DFT results

PBEsol gives the point defect v_{La} (q = 0) (next to 3 P and 3 Te) in La8AsP3Te4 (R-3m, rhombohedral) (32-site supercell, all Δμ = 0 relative to the elemental phases) a formation enthalpy of 3.86 eV.
HSE06 predicts that a neutral Y vacancy in YInSe2 (R-3m) (28-atom cell, from the pure elements) (remark: doubtful: it includes the strain energy of another functional's geometry) has a formation enthalpy of 7.25 eV.
HSE06 gives the point defect v_{Ta} (q = 0) (next to 2 As and 4 P) in Ta2Nb4As3P3 (Imm2, orthorhombic) (48-site supercell, all Δμ = 0 relative to the elemental phases) (remark: doubtful: it includes the strain energy of another functional's geometry) a formation enthalpy of 4.53 eV.
r²SCAN predicts that the point defect v_{Ge} (q = 0) (10-fold site) in Ti5Ge3 (Fmmm, orthorhombic) (32-atom cell, Ti-rich growth conditions) has a formation enthalpy of 2.87 eV.
vdW-DF3-opt1 predicts that the point defect v_{C} (q = 0) (site 1 of 2) in Hf4Ti2Al3C3 (C2/c, monoclinic) (24-site supercell, all Δμ = 0 relative to the elemental phases) (remark: doubtful: it includes the strain energy of another functional's geometry) has a formation enthalpy of 3.35 eV.
SevenNet-0 (machine-learned potential) gives the point defect Sc_{La} (q = 0) in LaSc2O4 (Fd-3m, cubic) (56-site supercell, all Δμ = 0 relative to the elemental phases) a formation enthalpy of -0.26 eV.
SevenNet-l3i5 (machine-learned potential) predicts that the point defect v_{La} (q = 0) in LaPSe (Pnma, orthorhombic) (24-site supercell, all Δμ = 0 relative to the elemental phases) has a formation enthalpy of 5.53 eV.
HSE06 gives the point defect v_{Cd} (q = 0) in MgCdZn2O4 (Cmmm, orthorhombic) (32-site supercell, all Δμ = 0 relative to the elemental phases) (remark: doubtful: it includes the strain energy of another functional's geometry) a formation enthalpy of 5.19 eV.
r2SCAN+rVV10 gives the point defect Pd_{Ge} (q = 0) (site 1 of 3) in La2Pd3TiGe4 (P-4m2, tetragonal) (30-site supercell, all Δμ = 0 relative to the elemental phases) a formation enthalpy of 0.49 eV.
r²SCAN predicts that the point defect v_{Pt} (q = 0) (next to 2 Hf, 8 Pt and 2 Sc) in ScHfPt6 (P4/mmm, tetragonal) (32-site supercell, all Δμ = 0 relative to the elemental phases) has a formation enthalpy of 2.13 eV.
PBEsol predicts that the point defect S_{Se} (q = 0) in Pb7S5Se2 (I4/mmm, tetragonal) (28-site supercell, all Δμ = 0 relative to the elemental phases) has a formation enthalpy of -0.06 eV.
HSE06 predicts that the point defect He_{i} (q = 0) in CsRbAuP (Ama2, orthorhombic) (32-site supercell, all Δμ = 0 relative to the elemental phases) (remark: doubtful: it includes the strain energy of another functional's geometry) has a formation enthalpy of 0.60 eV.
r2SCAN+rVV10 predicts that the point defect v_{W} (q = 0) in Ta2NbWS8 (P3m1, trigonal) (48-site supercell, all Δμ = 0 relative to the elemental phases) has a formation enthalpy of 6.16 eV.
PBEsol+D3(BJ) gives a neutral Cd vacancy (site 1 of 4) in MgCd2Te3 (Cm) (36-atom cell, from the pure elements) (remark: doubtful: it includes the strain energy of another functional's geometry) a formation enthalpy of 2.80 eV.
SevenNet-l3i5 (machine-learned potential) predicts that a neutral Cu interstitial in MnSb4Se7 (C2/m) (36-atom cell, from the pure elements) (remark: not the ground state) has a formation enthalpy of 0.16 eV.
PBEsol predicts that the point defect v_{C} (q = 0) in TiTaC (P3m1, trigonal) (27-site supercell, all Δμ = 0 relative to the elemental phases) has a formation enthalpy of 2.41 eV.
r2SCAN+D3(BJ)-ATM predicts that the point defect v_{Ga} (q = 0) in SrGaSi (I41md, tetragonal) (30-site supercell, all Δμ = 0 relative to the elemental phases) (remark: doubtful: it includes the strain energy of another functional's geometry) has a formation enthalpy of 1.06 eV.
LDA gives a neutral Ir vacancy in IrGaO4 (I41md) (24-atom cell, from the pure elements) (remark: doubtful: it includes the strain energy of another functional's geometry) a formation enthalpy of 8.35 eV.
PBEsol predicts that the point defect Pt_{i} (q = 0) in Sr3NiPtO6 (R-3c, rhombohedral) (44-site supercell, all Δμ = 0 relative to the elemental phases) has a formation enthalpy of 3.34 eV.
HSE06 predicts that a neutral Te vacancy (site 2 of 9) in a sheet of Bi3InSb2Te9 (30-atom cell, from the pure elements) has a formation enthalpy of 1.59 eV.
r²SCAN predicts that the point defect v_{Nb} (q = 0) in Ta6Nb (R-3, rhombohedral) (35-atom cell, Ta-rich growth conditions) has a formation enthalpy of 3.15 eV.
r2SCAN+SOC gives a neutral Y vacancy (next to 2 Sn and 4 Te) in Y5SnTe4 (I4/m) (30-atom cell, from the pure elements) (remark: doubtful: it includes the strain energy of another functional's geometry) a formation enthalpy of 1.63 eV.
PBEsol predicts that a neutral Mg-on-Ta antisite in Mg5Ta3N8 (R-3m) (32-atom cell, from the pure elements) has a formation enthalpy of 2.82 eV.
HSE06 gives a neutral Hf-on-Pd antisite (12-fold site) in Hf3Pd4 (R-3) (28-atom cell, Hf-rich) (remark: doubtful: it includes the strain energy of another functional's geometry) a formation enthalpy of 1.70 eV.
r²SCAN predicts that the point defect v_{Fe} (q = 0) in Fe2Co5Si (Pbam, orthorhombic) (32-site supercell, all Δμ = 0 relative to the elemental phases) has a formation enthalpy of 2.28 eV.
AM05 gives the point defect C_{i} (q = 0) in Nb2VSi2 (P4/mbm, tetragonal) (30-site supercell, all Δμ = 0 relative to the elemental phases) (remark: doubtful: it includes the strain energy of another functional's geometry) a formation enthalpy of -0.02 eV.
SevenNet-l3i5 (machine-learned potential) gives a neutral Al vacancy (site 2 of 3) in Ni2AgAl3 (P3m1) (24-atom cell, from the pure elements) a formation enthalpy of 1.63 eV.
r²SCAN gives the point defect v_{In} (q = 0) (next to 6 Ag and 6 In) in Au3Ag7In2 (P3m1, trigonal) (48-site supercell, all Δμ = 0 relative to the elemental phases) (remark: doubtful) a formation enthalpy of -0.17 eV.
BEEF-vdW predicts that a neutral Sb vacancy in InGa3As3Sb (R3m) (32-atom cell, from the pure elements) (remark: doubtful: it includes the strain energy of another functional's geometry) has a formation enthalpy of -0.09 eV.
MACE-MPA-0 (machine-learned potential) gives a neutral Cs vacancy in Cs2AuAs (Cmcm) (32-atom cell, from the pure elements) (remark: doubtful: it relaxed to a cell whose proportions differ from the given one's by over 8%) a formation enthalpy of 0.60 eV.
rev-vdW-DF2 predicts that the point defect Ba_{i} (q = 0) in BaNbAs (P4/nmm, tetragonal) (48-site supercell, all Δμ = 0 relative to the elemental phases) (remark: doubtful: it includes the strain energy of another functional's geometry) has a formation enthalpy of 2.21 eV.
SevenNet-0 (machine-learned potential) gives the point defect O_{i} (q = 0) in BaLaPd2As2 (P-3m1, trigonal) (24-site supercell, all Δμ = 0 relative to the elemental phases) a formation enthalpy of -2.21 eV.